First-principles data

BiCd2Cl7 (P21), (10-2) surface by r²SCAN+rVV10 => E$_{surf}$ 0.17 J/m²
beta-AgBiSe$_{2}$, (10$\bar{1}$4) surface by r²SCAN+rVV10 => E$_{surf}$ 0.47 J/m²
NiS$_{2}$ (Pnnm), (120) surface by r²SCAN+rVV10 => E$_{surf}$ 0.86 J/m²
HgSnSe (Cmme), (021) surface by r²SCAN+rVV10 => E$_{surf}$ 0.36 J/m²
Zr$_{2}$Nb$_{6}$Mn$_{9}$Be$_{2}$ (P$\bar{6}$m2), (0001) surface by r²SCAN => E$_{surf}$ 2.55 J/m²
CaHgPoTe (Pmmm), (010) surface by r²SCAN+rVV10 => E$_{surf}$ 0.38 J/m²
Ti$_{3}$NbMn$_{6}$Al$_{2}$ (P3m1), (01$\bar{1}$2) surface by r²SCAN => E$_{surf}$ 2.20 J/m²
MgNiAs (Pnma), (210) surface, spin polarization neglected by r²SCAN => E$_{surf}$ 0.81 J/m²
Co$_{2}$ZnSi (P$\bar{6}$m2), (10$\bar{1}$1) surface by r²SCAN => E$_{surf}$ 1.76 J/m²
Ti$_{4}$Co$_{2}$Pd$_{3}$Sn$_{4}$ (P4$_{2}$/nmc), (001) surface by r²SCAN => E$_{surf}$ 1.50 J/m²
Ni2SiO4 (Fd-3m), (310) surface by r²SCAN+U => E$_{surf}$ 1.91 J/m²
LuCo$_{4}$Ge$_{2}$ (P4$_{2}$/mnm), (221) surface by r²SCAN => E$_{surf}$ 1.66 J/m²
TlCd3O(OH)4F3 (P1), (1-10) surface by r²SCAN+rVV10 => E$_{surf}$ 0.67 J/m²
TlAuO$_{2}$ (Cmcm), (130) surface by r²SCAN => E$_{surf}$ 0.20 J/m²
KTlBiF$_{6}$ (Cmmm), (111) surface by r²SCAN => E$_{surf}$ 0.26 J/m²
Ni$_{3}$Pt$_{4}$ (Immm), (100) surface by r²SCAN => E$_{surf}$ 2.20 J/m²
Mg$_{3}$In$_{4}$Te$_{9}$ (C2), (10$\bar{3}$) surface by r²SCAN+rVV10 => E$_{surf}$ 0.48 J/m²
Ti$_{4}$BN$_{2}$ (Cmcm), (001) surface by r²SCAN => E$_{surf}$ 2.68 J/m²
Mn$_{2}$Co$_{2}$Si (R$\bar{3}$m), (01$\bar{1}$8) surface by r²SCAN => E$_{surf}$ 2.22 J/m²
Cr$_{3}$Ni$_{2}$C (P4$_{1}$32), (100) surface by r²SCAN => E$_{surf}$ 2.34 J/m²
Tl2Cd3Te4 (P-3m1), (0001) surface by r²SCAN+rVV10 => E$_{surf}$ 0.30 J/m²
Tl$_{6}$Se$_{2}$S (P31m), (0001) surface by r²SCAN+rVV10 => E$_{surf}$ 0.21 J/m²
TcTe$_{2}$O$_{6}$ (P$\bar{4}$2$_{1}$m), (101) surface by r²SCAN => E$_{surf}$ 0.60 J/m²
La$_{2}$HfO$_{5}$ (Cmc2$_{1}$), (021) surface by r²SCAN => E$_{surf}$ 0.90 J/m²